SnPtS4 [P-3m1] by rev-vdW-DF2 -> calculated E_g (direct) 1.301 eV
Ti-Sn compound TiSn [P6_3/mmc] by DFT (PBEsol) -> enthalpy of formation -0.15 eV atom⁻¹